According to r2SCAN+rVV10, Cs2InAsTe (Ima2) has a calculated density of 4.55 g/cm³, an energy relative to competing phases of 54 meV per atom and a cohesion energy of 2.80 eV/atom.
According to DFT-r2SCAN, delafossite copper scandium oxide (R-3m) has a calculated density of 4.59 g/cm³, an energy relative to competing phases of 12 meV per atom and a cohesion energy of 5.99 eV/atom.
According to r2SCAN+rVV10, CaNd2Te4 (I-42d) has a calculated density of 6.44 g/cm³ and an energy relative to competing phases of 33 meV per atom.
At the DFT-r2SCAN level, Si11As4 (C2/m) shows a calculated density of 3.08 g/cm³, an energy relative to competing phases of 30 meV per atom and a cohesion energy of 4.22 eV/atom.
At the DFT-r2SCAN level, CaBi2O4 (C2/c) shows a calculated density of 7.01 g/cm³, an energy relative to competing phases of -13 meV per atom and a cohesion energy of 4.45 eV/atom.
According to r2SCAN+U, Mg4Ni6Ge2AsO16 (R-3m) has a calculated density of 5.28 g/cm³, an energy relative to competing phases of 76 meV per atom and a N(E_F) of 0.19 per eV per atom.
At the DFT-r2SCAN level, KSc3Te4 (R-3m) shows a calculated density of 4.87 g/cm³, an energy relative to competing phases of -5 meV per atom, a cohesion energy of 4.16 eV/atom and a N(E_F) of 0.37 per eV per atom.
At the r2SCAN+rVV10 level, Rb2Li2Mg3H3F7 (I4mm) shows a calculated density of 3.29 g/cm³, an energy relative to competing phases of 31 meV per atom and a cohesion energy of 3.96 eV/atom.